First-principles data

Within HSE06, HfTaNb2Ni4Si8 in I4mm (remark: doubtful) is found to have an E_mix (ref. HfNbNi₂Si₄ and TaNbNi₂Si₄, both P4mm) of 1.672 meV per atom.